Calculated properties

Compound; Space group; Case; Functional; Remark; Result
LiBe3Al2; P63/mmc; -; DFT (PBEsol); -; K_0 77 GPa
BeSiB2N4; I-42m; -; hybrid DFT (HSE06); -; calculated minimum direct band gap 4.94 eV
Ca4SbBr5; I41/amd; temperature: 300, bands: hse06, carriers: holes, doping: 19; strained cells' levels (r²SCAN, without spin-orbit coupling); -; DP constant for holes 0.7 eV
CaTa2N4; R-3m; -; hybrid DFT (HSE06); -; "maximum phonon frequency ω_max at Γ (HSE06, no NAC) 1051 cm^-1; IR intensity of the strongest mode (HSE06) 4426 km/mol per formula unit; volume-normalized sum of all IR mode intensities calculated with HSE06 92.91 km/mol per Å³; fraction of the total IR intensity in the strongest line (HSE06) 49 %; HSE06 frequency of the most intense IR mode 555 cm^-1"
ZnAl2SiAs4; P-42m; temperature: 300; Boltzmann equation in PET-MAD, on a structure that the potential relaxed and DFT didn't; -; "directionally averaged lattice contribution to the thermal conductivity at 300 K (MLFF + BTE) 36.83 W m-1 K-1; κ_ph at 300 K along the most thermally conductive direction, from the BTE using a machine learning potential (MLP) 38.07 W m-1 K-1; LTC in the most thermally resistive direction at 300 K from the phonon Boltzmann equation with MLIP force constants 36.21 W m-1 K-1; ratio of κ_L along the most conductive direction to that along the least conductive at 300 K (Boltzmann transport, ML interatomic potential) 1.05; κ_L,avg (300 K, isotopically pure, BTE, MLIP) 38.42 W m-1 K-1; average phonon linewidth-to-frequency ratio at 300 K from the Boltzmann transport equation with a machine-learned interatomic potential 0.40 %"
SmEr9Bi2Pt2Sn7Ge3O42; P-3m1; -; DFT (r2SCAN); 4f moments left out; magnetic moment per atom 0.00 Bohr magnetons per atom
BaMg2Cd4; I4/mmm; -; r²SCAN, from the optical spectrum; -; ω_p,intra 4.58 eV
HfZr2O6; Imma; -; hybrid DFT (HSE06); -; calculated electronic band gap 5.58 eV
LuCo2Si2; P4/nmm; -; DFT (r2SCAN); -; K_0 169 GPa
RbBiSb; C2/m; (001) facet; DFT (r2SCAN); -; E_vac − E_VBM 3.19 eV
Cu2FeInSe4; P-4m2; -; hybrid DFT (HSE06); -; calculated electronic band gap 1.41 eV
Ba2SrO3; Immm; -; Meep, on r²SCAN with the gap of HSE06; -; metalens zone efficiency at 532 nm 22 %
NaAgIn2Se4; R3m; -; r²SCAN+rVV10; -; "calculated density 5.85 g/cm^3; signed distance to the hull of all other phases (positive above) 24 meV atom⁻¹; cohesion energy 3.28 eV per atom"
PH4Br; P4/nmm; -; r²SCAN+rVV10; -; magnetic moment per atom 0.00 Bohr magnetons per atom
Rb2ErCl5; Pnma; -; r²SCAN+rVV10; -; formation enthalpy -2.56 eV per atom
K3Na2LiP18; P1; -; DFT (r2SCAN); -; formation enthalpy -0.39 eV per atom
Sr7LaTa6V2O24; R32; -; DFT (r2SCAN); -; "calculated density 7.50 g/cm^3; signed distance to the hull of all other phases (positive above) 55 meV atom⁻¹; cohesion energy 6.72 eV per atom; total density of states (TDOS) at E_F 0.18 per eV per atom"
AgInTeSe; I212121; temperature: 300; DFT (r2SCAN); -; lattice thermal conductivity along [001] at 300 K obtained by solving the BTE with r2SCAN force constants 0.93 W m-1 K-1
NaInBiSb3; Pnma; -; DFT (r2SCAN); -; K_0 21 GPa
GdTaO3; P21; -; hybrid DFT (HSE06); -; "calculated minimum direct band gap 2.43 eV; bandgap calculated with spin–orbit coupling (SOC) 2.33 eV"
Y8CP6; Fm-3m; -; DFT (r2SCAN); -; K_0 85 GPa
Y2CrN3; Immm; -; DFT (PBEsol); -; "largest atomic magnetic moment 0.73 μ_B; net magnetization 0.00 T; modulus of the electron spin polarization P(E_F) 0.00 %; lowest energy among non-FM spin configurations, referenced to FM -7 meV per magnetic atom"
Fe2Al; P-3m1; -; DFT (r2SCAN); -; "largest atomic magnetic moment 2.55 μ_B; net magnetization 1.52 T; modulus of the electron spin polarization P(E_F) 15 %; lowest energy among non-FM spin configurations, referenced to FM 110 meV per magnetic atom"
HfTiVO6; P42nm; -; r²SCAN+U with the gap of HSE06, with independent particles; -; "193 nm k value of the film 1.25; n (film, λ = 193 nm) 2.13"